Simulation summary

RPBE gives Pd₂LaSi₂ (space group #139) (same cell size and shape as LaMn₂Si₂) a density of states within about 0.2 eV of the Fermi energy of 0.728 states/eV per atom.